r2SCAN+rVV10 run on HF/Si(100) at a coverage of 6.8 HF per nm², starting from the clean p(2×2) buckled-dimer surface, surface unit cell of 1.18 nm² (remark: a rebuilt layer, which a real surface needn't reach) finished: mean Bader charge (added F bonded to 1 Si) = -0.87 e, mean F-Si bond length (added F bonded to 1 Si) = 1.583 Å
transition-state theory on RPBE with r2SCAN+rVV10's prefactor run on lone iridium adatom at a B step on Ir(111) whose edge has germanium in every second site (remark: the same calculation in r2SCAN+rVV10 missed its lab check on barriers; the adatom is metastable, as it's lower once it enters or rearranges the surface; the added element's arrangement is assumed) finished: rate per path of descending the step by a hop (25 °C) = 100 s⁻¹, rate per path of descending the step by a hop (100 °C) = 12000 s⁻¹, rate per path of descending the step by a hop (250 °C) = 2.8e+06 s⁻¹, rate per path of descending the step by a hop (400 °C) = 5.8e+07 s⁻¹
r2SCAN+rVV10 run on Nb substitutional at the Mo site of freestanding single-layer 2H-MoTe2 (remark: such values missed their lab check) finished: transition level above valence band (0/-1) = 0.36 eV, transition level below conduction band (0/-1) = 0.81 eV, transition level relative to the vacuum level (0/-1) = -4.71 eV
HSE06 (relaxed in HSE06) run on amorphous In-Ga-O (In:Ga = 3:1) containing one interstitial O2 molecule, cavity-adjacent position occupied in the 0 charge state by spin-triplet O2, both O atoms uncoordinated by metal (remark: a learned potential made the glass; not checked against measurements, and a related check on crystals missed; one site in one model) finished: effective correlation energy U = -0.24 eV
RPBE//rev-vdW-DF2 run on P(CH3)2(a) → PCH3(a) + CH3(a), θ-CuAl2(001), Al termination (remark: not checked against measurements) finished: reaction energy (each species adsorbed separately) = -0.48 eV
PBEsol (partly with r2SCAN force constants) + T-matrix and Boltzmann transport run on wurtzite GaN (space group P63mc), As on Ga's site, charge +2, no free-carrier scattering, 1e20 defects/cm³, averaged over directions (remark: the same calculation in r2SCAN missed its lab check on dopants that give free carriers; the defect's scattering is probably a little low) finished: lattice thermal conductivity at 300 K (free paths limited by boundaries to 20 nm) = 17.8 W/(m K), lattice thermal conductivity at 300 K (free paths limited by boundaries to 100 nm) = 44.7 W/(m K), lattice thermal conductivity at 300 K (free paths limited by boundaries to 1000 nm) = 96.5 W/(m K)
transition-state theory on rev-vdW-DF2//r2SCAN+rVV10 run on bare Ru(0001) slab, reaction NMe3 → C3H8N* + H* (by C-H scission; NMe3 = trimethylamine), lateral cell area 1.01 nm², under 10 Pa of gas (remark: this method missed its lab check on sticking probabilities; assumes that the H is carried off) finished: log10 of the net rate per site in s⁻¹, ignoring competing reactions (150 °C) = 4.5, log10 of the net rate per site in s⁻¹, ignoring competing reactions (250 °C) = 4.5, log10 of the net rate per site in s⁻¹, ignoring competing reactions (350 °C) = 4.4, log10 of the net rate per site in s⁻¹, ignoring competing reactions (450 °C) = 4.3
PBEsol (partly with r2SCAN force constants) + T-matrix and Boltzmann transport run on β-Si3N4, As dopant on a N site (As_N), uncharged As substituting for 6h N, relaxed off-site, avg. over all directions (remark: the same calculation in r2SCAN missed its lab check; may not be converged in the phonon mesh; rough, as it's largely extrapolated to long waves; this method makes the pure crystal's conductivity far too high) finished: lattice thermal conductivity at 300 K (1e21 defects/cm³) = 21.4 W/(m K)
HSE run on pyrite CuTe2, r²SCAN geometry finished: mean Fermi velocity = 5.11 ×10⁵ m/s
HSE06 ΔSCF on r2SCAN+rVV10 geometries run on non-crystalline InGaZnO4 carrying 6.9 OH per nm² of surface, surface O atom (bonded to Zn and Ga, and to Si of the adsorbate; 0.5 Å below the adsorbate-free surface's top heavy atom) beside reacted Si2Cl6 (split into Cl5Si2 (on O) and Cl (on Ga)), adsorption density 0.86 nm⁻² (remark: its lab check passed, but had no case like this; one small patch, and a learned potential made the glass; the surface is metastable, as it has a lower form; other products may be lower) finished: core-level O 1s binding energy (from the vacuum level of the adsorbate-free surface, calibrated to one measured line) = 536.45 eV, core-level O 1s binding-energy shift (relative to the substrate's own line) = 1.91 eV
rev-vdW-DF2 run on Al(C2H5)3F adsorbed on RhAl(110) exposing both Al and Rh atoms (remark: a bond is so stretched that an adsorbate may be little more than its pieces) finished: shortest bond from adsorbate Al to surface Rh = 2.51 Å, shortest bond from adsorbate Al to surface Al = 2.83 Å, shortest bond from adsorbate C to surface Rh = 2.30 Å, shortest bond from adsorbate F to surface Al = 1.91 Å, longest C-C bond length within the adsorbate = 1.54 Å, longest Al-C bond length within the adsorbate = 2.47 Å
r2SCAN+rVV10 run on bare bixbyite In2O3(111), surface In atom (bonded to 4 O, and to Cl of the adsorbate; 1.0 Å below the adsorbate-free surface's top heavy atom) beside reacted MoO2Cl2 (split into ClMoO2 (on In and O) and Cl (on In)), coverage 0.56 per nm² (remark: other products may be lower) finished: shortest bond length In-O = 2.08 Å, longest bond length In-O = 2.12 Å, bond length In-Cl (to the adsorbate) = 2.59 Å